PET-OMAD-S+D3(BJ) (machine-learned potential) gives HgMg2S2Se (R3m) a frequency of the lowest Γ-point optical mode (negative values denote imaginary frequencies) of 32.63 cm-1.
r2SCAN gives Sr2LiAuO4 (P4/mmm) a volume per atom of 14 Å3/atom.
rVV10 predicts that C18H4F4N4O4 (P-1) has a calculated minimum direct band gap of 1.834 eV.
r2SCAN predicts that C3H6CrN2O6 (P2_1/m) (-2.25% biaxial strain in the (001) plane) (remark: doubtful) has a hole conductivity effective mass (directional harmonic mean) of 4.596 m_0.
EAM (force field) gives CoPt4Fe3 (I4/mmm) (remark: not the ground state) an arithmetic mean of the Voigt and Reuss shear moduli of 59.06 GPa, a Hill-averaged Young's modulus of 162.5 GPa, a largest normal-mode wavenumber at the simulation cell's Brillouin-zone center of 236.8 cm-1, a ν_H of 0.376, a longitudinal wave velocity of the polycrystalline aggregate of 4.273 km/s and a transverse wave speed c_T in a polycrystalline solid of 1.905 km/s.
PBEsol predicts that LiZnInSe3 (Cm) (remark: doubtful) has a hole conductivity effective mass (directional harmonic mean) of 0.399 m_0.
r2SCAN+rVV10 gives Pb2BiNbO6 (R3) a calculated energy gap of 2.4 eV.
HSE03 predicts that PdFeCo6 (Cmmm) has a calculated energy gap of 0.0 eV.